clean MgO(100), surface Mg atom (bonded to 5 O, and to Cl of the adsorbate; level with the adsorbate-free surface's top heavy atom; one of 4 alike) beside intact adsorbed HfCl4, surface coverage 0.71 nm⁻² by HSE06 ΔSCF on r2SCAN+rVV10 geometries (remark: its lab check passed, but had no case like this; a bond of the surface opens) → core-level Mg 2p3/2 binding-energy shift (relative to the substrate's own line) 0.92 eV